First-principles data

When BaSrFeRuO$_6$ [R$\bar{3}$m, #166] (superlattice period 2 + 2) is calculated with PBEsol+U, the total magnetic moment per atom is 0.71 μB/atom.
We ran HSE06+D3(BJ) on a 2D slab of nickel(II) telluride (180°-twisted bilayer, Te-on-Ni stacking) and found that its density of states within about 0.2 eV of the Fermi energy is 0.570 states/eV per atom.
When VSe2 [R3m] is calculated with rev-vdW-DF2, the density of states within about 0.4 eV of the Fermi energy is 0.611 states/eV per atom, the spin polarization near the Fermi level is -11.60 % and the highest spin moment of any atom is 0.745 Bohr magnetons.
When TiNbC [P3m1, #156] (superlattice period 1 + 1) is calculated with optB88-vdW, the density of states within about 0.4 eV of the Fermi energy is 0.801 states/eV per atom.
We ran r2SCAN on ordered Ag$_2$In$_{0.5}$Ga$_{0.5}$ [Amm2, #38] (superlattice period 1 + 1) and found that its cell volume per atom is 18.0 A^3/atom.
When B$_2$AsP [P$\bar{4}$m2, #115] (superlattice period 3 + 3) is calculated with mBJ, the threshold energy for strong absorption (10 per micrometer) is 4.030 eV, the reflectivity at 589 nm is 25.12 %, the 589 nm refractive index is 3.009, the extinction coefficient at 589 nm is 0.001, the 193 nm refractive index is 3.950 and the extinction coefficient at 193 nm is 3.768.
We ran r2SCAN on V$_2$Ni$_3$Pd$_3$ [Pmmm, #47] (superlattice period 1 + 1) and found that its formation energy per atom is -0.20 eV atom⁻¹.
When ordered Mo$_{1.5}$W$_{1.5}$Ge [R32, #155] (superlattice period 1 + 1) is calculated with PET-MAD-S 1.6 (machine-learned potential), the cell volume per atom is 15.1 A^3/atom.